At the r2SCAN+rVV10 level, a surface Mo atom (bonded to 2 O, H and 10 Mo; 1.1 Å below the adsorbate-free surface's top heavy atom; one of 2 alike) beside the adsorbed product of the step H2 → H* + H* (H2 dissociates at a bond to H) on Mo(110)-(2×1) with 0.5 ML of O in threefold hollow sites (adsorbed at a surface density of 0.89 × 10¹⁴ per cm²) (remark: the product may have lower forms) shows a length of the shortest molybdenum–oxygen bond of 2.04 Å, a d_max(Mo–O) of 2.06 Å, a bond distance R(Mo–H) of 2.05 Å, a shortest Mo–Mo bond length of 2.65 Å and a maximum Mo–Mo bond length of 3.18 Å.